Computed values

[HSE06] calcium fluoride (space group Fm-3m), As_Ca center (remark: a charge may not be stable; the host's gap may be too narrow): transition level above valence band (-1/-2) = 7.32 eV, transition level below conduction band (-1/-2) = 2.13 eV, transition level above valence band (-2/-3) = 7.56 eV, transition level below conduction band (-2/-3) = 1.89 eV
[G₀W₀@r2SCAN + r2SCAN relaxation energies] rhombohedral YOF (space group R-3m), interstitial Ru (remark: a lower state may be missing; less sure for a partly filled d or f shell; an unsure finite-size correction; the host's gap may be too narrow; not converged with the cell's size; not checked against measurements): transition level above valence band (+3/+2) = 2.38 eV